Computed values

Crystal; Case; Theory; Remark; Formation energy relative to H₂(g) [eV]; Adsorption energy difference from the bare surface (positive if weaker) [eV]
hydrogen atom adsorbed on Al/Co-terminated CoAl (110) at a CH₃ precoverage of 6.6 per nm²; slab cell with a surface area of 0.91 nm²; r2SCAN+rVV10//rev-vdW-DF2; "the same calculation in rev-vdW-DF2 missed its lab check on clean surfaces; the slab's lower magnetic state isn't used"; -0.68; 0.17